DFT results

r²SCAN + harmonic transition-state theory predicts that Si DB with Si_2O backbonding near the HfO$_2$/Si(001) interface (0.6 Å into the Si from interface 2, the lower (001) face of Si against HfO2, total charge 0, reaction: Si• + H2O → Si-OH + H) (remark: one path at one site in one model; the released atom ends up bonded, not free; more than one step, with one saddle converged; only H's modes are counted; no tunnelling; not checked against measurements) has a kinetic isotope effect on the reverse rate, hydrogen over deuterium (at 125 °C) of 2.1 and a kinetic isotope effect on the reverse rate, hydrogen over deuterium (at 400 °C) of 1.7.